According to r2SCAN, CePt$_4$In in F$\bar{4}$3m has a mean Bader charge (Ce) of 1.66 e, a mean Bader charge (Pt) of -0.58 e and a mean Bader charge (In) of 0.66 e.
According to r2SCAN, La$_2$Zn$_4$Ga$_3$Al in P$\bar{4}$m2 has a states at the Fermi level of 0.29 per eV per atom.
At the r²SCAN+rVV10 level, Na$_2$SrP$_2$S$_6$·8H$_2$O in C2/c shows an electron mass within layers of 1.1 m_e, an electron density of states mass of 1.1 m_e, an effective density of conduction states at 300 K of 3e+19 per cm³, a distance to the next conduction band of 0.25 eV, a hole mass of 10 m_e and a hole mass within layers of 8.6 m_e.
According to r²SCAN+rVV10, C4H7BrINS2 in Cc has an elastic constant (C11) of 17.9 GPa, an elastic constant (C12) of 14.8 GPa, an elastic constant (C13) of 7.7 GPa, an elastic constant (C22) of 22.3 GPa, an elastic constant (C23) of 7.6 GPa and an elastic constant (C33) of 20.5 GPa.
At the r²SCAN+rVV10 shifted to the HSE06 gap level, FrHS3 in P21 shows a refractive index at 589 nm (at 6° from c) of 1.95, a refractive index at 589 nm (along b) of 2.04 and a refractive index at 589 nm (nearly perpendicular to the bc plane) of 2.12.
According to r2SCAN, Rb$_2$Pb(SeO$_3$)$_2$ in R$\bar{3}$m has a nearest neighbours (Se–O) of 1.70 Å, a nearest neighbours (Pb–O) of 2.56 Å and a nearest neighbours (Rb–O) of 3.00 Å.
At the r²SCAN+rVV10 level, FrPaBr$_6$ in R$\bar{3}$m shows a mean Bader charge (Fr) of 0.91 e, a mean Bader charge (Pa) of 2.43 e and a mean Bader charge (Br) of -0.56 e.
At the r²SCAN+rVV10 level, Mg$_2$InBi in P2$_1$/m shows a shear modulus of 15.5 GPa, a Young's modulus of 41.5 GPa, a Poisson ratio of 0.34, a density of 6.12 g/cm³, a hydrostatic bulk modulus of 41.9 GPa and a universal anisotropy index of 0.24.
According to r2SCAN, La2ZnIn in P4/mmm has a magnetic moment of 0.0 μB per atom.
At the r2SCAN level, Pt$_9$In$_2$Bi in P4/mmm shows a shear modulus of 59.3 GPa, a Young's modulus of 162 GPa, a Poisson ratio of 0.37, a density of 18.3 g/cm³, a hydrostatic bulk modulus of 207 GPa and a universal anisotropy index of 0.17.
According to r2SCAN, CrRhPt$_2$ in I4/mmm has a mean interband ε2 from 800 to 2500 nm of 65.
At the r2SCAN level, Mg$_3$Pd$_2$Au$_2$ in C2/m shows an elastic constant (C44) of 53.0 GPa, an elastic constant (C55) of 34.0 GPa, an elastic constant (C66) of 56.2 GPa, an elastic constant (C15) of -24.7 GPa, an elastic constant (C25) of 7.6 GPa and an elastic constant (C35) of 13.0 GPa.